Computed values

Compound & Symmetry & Case & Functional & Remark & γ$_{surf}$ [J m-2] \\
\hline
(102)-oriented orthorhombic MgSiSbP surface & I2$_1$2$_1$2$_1$ & - & r²SCAN & - & 0.6 \\
ZrSb & P213 & (201) surface & r²SCAN & - & 1.2 \\
(110)-oriented tetragonal ordered PbZr$_{0.5}$Ti$_{0.5}$O$_3$ surface & I4mm & - & r²SCAN & - & 0.9 \\
(20-1)-oriented monoclinic Nb$_2$V$_3$Si$_4$ surface & P2$_1$/c & - & r²SCAN & - & 2.3 \\
(021)-oriented monoclinic Ba$_8$Bi$_4$O$_3$ surface & C2 & - & r2SCAN+rVV10 & - & 0.6 \\
BaZnSbF & P4/nmm & (101) surface & r2SCAN+rVV10 & - & 0.6 \\
(130)-oriented orthorhombic LaCoNi$_4$ surface & Cmmm & - & r²SCAN & - & 1.8 \\
(0001)-oriented trigonal Sc$_2$NCl$_2$ surface & P-3m1 & - & r2SCAN+rVV10 & - & 0.1 \\
(110)-oriented monoclinic V$_5$C$_2$ surface & C2/c & - & r²SCAN & - & 3.2 \\
(0001)-oriented Sm-type Li surface & - & - & r²SCAN & - & 0.5 \\
(112)-oriented tetragonal ordered Mg$_{0.5}$Zn$_{0.5}$SnSb$_2$ surface & I-4 & - & r2SCAN+rVV10 & - & 0.6 \\
Ga4Sb3P & P-43m & (111) surface & r2SCAN+rVV10 & may be polar & 0.9 \\